Computed values

Task: estimate the r²SCAN+rVV10 result for the (110) surface of Ba3PbSe4 (Pm-3m).
Answer: surface energy 0.5 J/m²

Q: What does r²SCAN give for a (01$\bar{1}$2)-oriented surface of GdLu$_{3}$O$_{6}$ (R3)?
A: The surface energy is 1.3 J/m².

Q: What does r²SCAN+rVV10 give for a (010)-oriented surface of P$_{4}$O$_{6}$Se (P2$_{1}$/c)?
A: The surface energy is 0.1 J/m².

Q: What does r²SCAN+rVV10 give for a (10$\bar{1}$2)-oriented surface of Ge$_{2}$SbO$_{6}$ (P$\bar{3}$1m)?
A: The surface energy is 0.6 J/m².

Q: What does r²SCAN give for a (20$\bar{1}$)-oriented surface of Ga$_{2}$Ti$_{2}$O$_{7}$ (C2/m)?
A: The surface energy is 0.8 J/m².

Q: What does r²SCAN+U give for the (0001) surface of LiFe2Rh3O8 (R-3m) (remark: may be polar)?
A: The surface energy is 1.0 J/m².

Task: estimate the r²SCAN+rVV10 result for a (100)-oriented surface of ordered MgTe$_{0.8}$S$_{0.2}$ (I$\bar{4}$m2).
Answer: surface energy 0.5 J/m²

Q: What does r²SCAN give for the (001) surface of HfTaNi (P4/mbm) (no spin)?
A: The surface energy is 2.5 J/m².